We ran revTPSS on CaCuO2 in #59 and found that its net magnetic moment μ is 0.25 Bohr magnetons per atom.
When AlB2-type CrB2 ((0001) in-plane biaxial strain of -1%) is calculated with DFT (r2SCAN), the net magnetic moment μ is 0.69 Bohr magnetons per atom.
We ran DFT-PBEsol on Fe7Pd9 in I4/mmm (+1% biaxial strain in the (110) plane) (remark: not the ground state) and found that its net magnetic moment μ is 0.24 Bohr magnetons per atom.
We ran DFT-PBEsol on Fe4Co3Ni in #47 and found that its net magnetic moment μ is 2.09 Bohr magnetons per atom.
When Co6Cu2FeNi in Amm2 (on the lattice of Co6Pd2FeNi) is calculated with GAM, the net magnetic moment μ is 1.40 Bohr magnetons per atom.
We ran DFT-PBEsol on ScPd2Ni in #123 (magnetic ordering: ferromagnetic) and found that its net magnetic moment μ is 0.05 Bohr magnetons per atom.
In the lab, Mn4N (Pm-3m) shows a saturation moment per atom of 0.24 μB (net moment per unit cell of Mn4N). We ran MS-PBEl on Mn4N in #221 and found that its net magnetic moment μ is 2.69 Bohr magnetons per atom.
We ran hybrid DFT (HSE06) on SrNiO2 in #63 (fixed SrZnO2 cell) and found that its net magnetic moment μ is 0.50 Bohr magnetons per atom.
We ran PBEsol+SOC on HfVS3Se in Pm and found that its net magnetic moment μ is 0.17 Bohr magnetons per atom.
We ran DFT-PBEsol on Co2NiPd in P4/nmm (on the lattice of Co2PtPd) and found that its net magnetic moment μ is 1.15 Bohr magnetons per atom.
When Mo3MnSn2C2 in #156 (fixed Mo3MnGa2C2 cell) is calculated with DFT-PBEsol, the net magnetic moment μ is 0.03 Bohr magnetons per atom.
When Ni6PdCo in #123 is calculated with r2SCAN-L, the net magnetic moment μ is 0.75 Bohr magnetons per atom.
When TiCo7 in #225 is calculated with optB86b-vdW (remark: doubtful), the net magnetic moment μ is 1.09 Bohr magnetons per atom.
When EuHCl in #129 (-0.5% [110] uniaxial strain) is calculated with MVS, the net magnetic moment μ is 2.33 Bohr magnetons per atom.
When Ti2CrN3 in I4/mmm (-0.75% biaxial strain in the (001) plane) is calculated with DFT (LDA), the net magnetic moment μ is 0.29 Bohr magnetons per atom.
We ran DFT-PBEsol on MoFe2B4 in #71 ((001) in-plane biaxial strain of +1%) and found that its net magnetic moment μ is 0.19 Bohr magnetons per atom.